DFT results

1. CaTa2Ru3 [P4/mmm, No. 123]: r²SCAN G 86 GPa, E 216 GPa
2. Sr2ZrNb4O9 [P4/mmm, No. 123]: r²SCAN G 107 GPa, E 272 GPa
3. Y2CuGe4 [Amm2, No. 38]: r²SCAN+rVV10 G 55 GPa, E 137 GPa
4. BaIn2Bi [Cmcm, No. 63]: LDA G 17 GPa, E 45 GPa
5. GdPd [Cmcm]: r²SCAN G 23 GPa, E 63 GPa
6. karrooite (magnesium dititanate) [Cmcm, No. 63]: r²SCAN+rVV10 G 79 GPa, E 208 GPa; vs lab value: Young's modulus = 250 GPa (298 K)
7. Ti2MoPd [P4/mmm, No. 123]: r²SCAN G 49 GPa, E 135 GPa
8. YInS3 [Pnma, No. 62]: r²SCAN G 37 GPa, E 97 GPa
9. Tm5Ni2Pd [I4/mcm]: r²SCAN G 11 GPa, E 30 GPa
10. Sc2ZrTe4 [C2/m, No. 12]: r²SCAN+rVV10 G 33 GPa, E 83 GPa
11. MnCr2O8 [P-3, No. 147]: r²SCAN+U G 23 GPa, E 51 GPa
12. BaCuZnF7 [P21/c]: r²SCAN+U G 31 GPa, E 81 GPa